Simulation summary

Q: What does scalar-relativistic r2SCAN give for an isolated system of one neutral aluminum atom and one neutral barium atom (most stable electronic state found, plus sign indicates excess positive charge on the Ba side)?
A: The dipole moment with the atoms 0.6 Å apart is 2.56 D, the dipole moment with the atoms 0.7 Å apart is 4.57 D, the dipole moment with the atoms 0.8 Å apart is 3.01 D, the dipole moment with the atoms 0.9 Å apart is 4.04 D, the dipole moment with the atoms 1 Å apart is 4.35 D and the dipole moment with the atoms 1.1 Å apart is 5.19 D.

Task: estimate the ωB97M-V without VV10//ωB97X-D3(BJ) result for gaseous CuH(dmap) (name: (1-dimethylamino-2-propoxo)hydridocopper).
Answer: dipole moment 4.46 D

Q: What does ωB97M-V without VV10//ωB97X-D3(BJ) give for gaseous WOBr3 (name: tribromooxotungsten)?
A: The dipole moment is 1.36 D.

Q: What does PBE0-D3(BJ) give for gaseous SnCl3(OCH2CF3)?
A: The dipole moment is 1.51 D, the HOMO energy level is -9.30 eV, the calculated HOMO/LUMO gap, ΔE<sub>H</sub>-L is 6.35 eV, the zero-point energy (ZPE) is 134.4 kJ mol⁻¹, the S°_298 is 480 J/(mol K) and the harmonic wavenumber of the most intense infrared absorption is 1208 cm^-1.

Q: What does PBE0-D3(BJ) give for gaseous ScCp2(CF3)?
A: The dipole moment is 2.99 D, the HOMO energy level is -6.92 eV, the calculated HOMO/LUMO gap, ΔE<sub>H</sub>-L is 5.38 eV, the zero-point energy (ZPE) is 476.5 kJ mol⁻¹, the S°_298 is 499 J/(mol K) and the harmonic wavenumber of the most intense infrared absorption is 814 cm^-1.

Q: What does PBE0-D3(BJ) give for gaseous ZnCl(OSiMe3)?
A: The dipole moment is 1.29 D, the HOMO energy level is -7.95 eV, the calculated HOMO/LUMO gap, ΔE<sub>H</sub>-L is 6.65 eV, the zero-point energy (ZPE) is 305.3 kJ mol⁻¹, the S°_298 is 453 J/(mol K) and the harmonic wavenumber of the most intense infrared absorption is 1007 cm^-1.

Q: What does ωB97X-D3(BJ) give for gaseous MoH(cyclo[CH2CHCHCHCHCHCH])(cyclo[NSiH2NHSiH2])(CO)2?
A: The dipole moment is 4.18 D.

Task: estimate the rev-vdW-DF2 result for gaseous Ni(C12H28NP2STe)2 (C12H28NP2STe has SMILES CC(C)P(=S)(N=P([Te-])(C(C)C)C(C)C)C(C)C) (from the crystal with space group P-1, 1 formula unit per primitive cell).
Answer: dipole moment 1.29 D, lowest vibrational frequency in the harmonic approximation 14 cm^-1, average Ni–S bond length 2.203 Å and average Ni–Te bond length 2.519 Å